We ran r2SCAN on V<sub>3</sub>SrO<sub>9</sub> (#20) and found that its magnetisation is 0.053 T.
When AmAc<sub>5</sub> (#65) is calculated with r2SCAN, the magnetisation is 0.35 T and the spin polarisation at Fermi level is 27 %.